First-principles data

Ba2YGaTe5 in Cmc21, missing Te atom, 4a site at x = 0, y = 0.5, z = 0.92, growth conditions giving the lowest defect formation energy
functional: r2SCAN+rVV10 with HSE06 band edges
remark: further charges may be stable
formation energy (E_F = E_g/2): 1.17 eV

ordered Hf0.5Zr0.5O2 in P-4m2, substitutional Al impurity at the Hf site
functional: HSE
(1+/1-) CTL above the VBM: 1.42 eV
(1+/1-) CTL below the CBM: 4.54 eV

Mg2NiBr6 in C2/m
functional: r2SCAN+U+rVV10
monolayer total magnetic moment: 2 μB per formula unit
layer thickness between outermost atomic planes: 3.04 Å
monolayer strain on release from the crystal: 0.0 %
basal spacing of the crystal: 6.24 Å
shortest interlayer contact distance d_min: 3.89 Å

molybdenite (MoS2) in P63/mmc, Mo interstitial, at the defect's most favorable μ limit
functional: r2SCAN+rVV10 with HSE06 band edges
remark: further charges may be stable
formation energy in the +3 charge state with the Fermi level at the valence band maximum: 2.09 eV
formation energy in the +2 charge state with the Fermi level at the valence band maximum: 2.37 eV
formation energy in the +1 charge state with the Fermi level at the valence band maximum: 3.02 eV
formation energy in the 0 charge state with the Fermi level at the valence band maximum: 4.19 eV
formation energy in the -1 charge state with the Fermi level at the valence band maximum: 5.23 eV
formation energy in the -2 charge state with the Fermi level at the valence band maximum: 6.63 eV

gamma′-Co4N(111) surface, a half layer of N termination above 4 Co
functional: r²SCAN
work function φ: 5.26 eV

TiV7O12(010) surface in P1, 1.5 O (out of 2 O) termination above 2 O, 2 V and Ti and, on the other side, 0.5 O (out of 2 O) termination above 2 O, 2 V and 2 V
functional: r²SCAN
average surface energy of the two slab faces: 1.65 J m⁻²
directionally averaged mean tensile surface stress f: 1.3 N/m

PuSn3(110) surface in Pm-3m, a half layer of Sn termination above PuSn
functional: r²SCAN
Pu magnetic moment (topmost sites, within atomic spheres): 5.24 μB

Ti3AlC in Pm-3m, neutral missing Al atom, Al-rich limit
functional: r²SCAN
formation enthalpy: 3.85 eV

epsilon-W2C(0001) surface, a half layer of C termination above 3 W
functional: r²SCAN
work function φ: 5.32 eV
lab value: W2C (phase not stated): work function 3.85 eV (polycrystal, carburised W wire, phase presumed W2C, Richardson constant A = 0.35 A/cm2/K2, thermionic emission)

α-quartz-type BAsO4, substitutional Si impurity at the As site
functional: HSE
remark: further charges may be stable
acceptor ionization energy (0/1-): 1.34 eV
(0/1-) CTL below the CBM: 5.22 eV

Bi2Cu2O2TeSe(100) surface in P4mm, BiCuOTe termination above BiCuOSe, from the bulk band edges
functional: HSE
VBM depth below vacuum: 4.28 eV

Ge0.267Hg0.733Te in F-43m, random solid solution
functional: r2SCAN+rVV10
remark: The cell didn't keep the structure that is given, since its atoms moved up to 1.0 Å from their sites and it was strained by 5%, so its values are those of a distorted form
formation enthalpy: -0.05 eV per atom